{"compound": "NiO(OH)", "space_group": "No. 8", "method": "r2SCAN+rVV10", "V/N [Å³/atom]": 8.0}
{"compound": "AgInI2", "space_group": "I4/mcm", "method": "rev-vdW-DF2", "V/N [Å³/atom]": 32.9}
{"compound": "UCo₂Si₂", "space_group": "No. 139", "method": "r²SCAN", "V/N [Å³/atom]": 14.8}
{"compound": "tetragonal LaSeF", "method": "PBE", "V/N [Å³/atom]": 20.9}